compound & symmetry & case & observed & method & remark & work function [eV] \\
\hline
(110) rock salt HfC surface & - & t_film = 19.4 Å & HfC (Fm-3m): work function 3.4 eV & DFT (LDA) & - & 3.88 \\
1T-TiSe2 & P-3m1 & nanosheet, number of layers: 4 & - & DFT (LDA) & - & 5.63 \\
(10-10) N1 W1 surface & P63mc & t_film = 7.5 Å & N1 W1 (phase not stated): work function 5 eV (capacitor top electrode material) & DFT-PBE & - & 4.42 \\
Zr2GaBi & Amm2 & (010) surface, 5.9 Å film & - & DFT-PBEsol & - & 3.87 \\
(110) N2 Ti1 Zr1 surface & P4/mmm & t_film = 11.1 Å & - & DFT-PBE & - & 2.43 \\
(101) tetragonal WSi2 surface & I4/mmm & t_film = 5.9 Å & WSi2 (I4/mmm): work function 4.7 eV (approximate mid-value of reported values) & DFT-PBEsol & - & 5.05 \\
(010) Hg3 Se2 Te1 surface & Imm2 & t_film = 20.4 Å & - & DFT-PBE & - & 5.16 \\
(001) La1 Ni1 Si2 surface & Cmcm & t_film = 6.1 Å & - & DFT-r2SCAN & - & 3.74 \\
(100) Ge2 Si2 Ta1 Ti1 surface & C2 & t_film = 4.3 Å & - & DFT-PBEsol & - & 4.44 \\
Si2 Ta1 & - & (0001) thin film, thickness t ≈ 9 Å & - & DFT-PBEsol & - & 4.26 \\
(10-10) hexagonal ReB2 surface & - & t_film = 5.0 Å & - & DFT-PBE & - & 4.55 \\
AgPdMn2As2 & P-4m2 & (001) surface, 19.5 Å film & - & DFT-PBE & not the ground state & 4.06 \\
Nb1 Se4 W1 & Cm & nanosheet, number of layers: 2 & - & vdW-DF-cx & - & 5.55 \\
S2 Se2 Ta1 W1 & Cm & nanosheet, number of layers: 2 & - & PBE+D3(BJ) & doubtful & 5.75 \\
TaTe2 & R-3m & sheet, 2 layers & - & r2SCAN+rVV10 & - & 4.56 \\
Re1 S1 Se1 & P-3m1 & nanosheet, number of layers: 2 & - & PBE+D3(BJ) & - & 4.18 \\
Al1 Au1 & - & (100) thin film, ~13 Å thick, outermost Al replaced by Tl & - & DFT-PBE & - & 3.84 \\
(010) MnP-type PtSi surface & - & t_film = 7.2 Å & PtSi (Pnma): work function 5.4 eV (300 K) & RPBE & - & 4.81 \\
(100) Co3 Cu1 surface & I4/mmm & t_film = 7.0 Å & - & DFT-PBE & - & 4.70 \\
HfNbO4 & P21/c & (001) surface, 5.3 Å film & - & DFT-PBE & - & 4.27 \\
(10-10) Mo1 Ni1 P2 surface & P63/mmc & t_film = 11.6 Å & - & DFT-r2SCAN & - & 4.96 \\
(100) C4 Co1 Sc3 surface & Immm & t_film = 5.1 Å & - & DFT-PBEsol & - & 3.92 \\
Au & Fm-3m & (111) surface, 4.7 Å film & work function 5.3 eV (single crystal, (111) face) & DFT-PBE & - & 5.45 \\
Ni2 V1 & - & (001) thin film, thickness t ≈ 8 Å & - & DFT (LDA) & - & 5.24 \\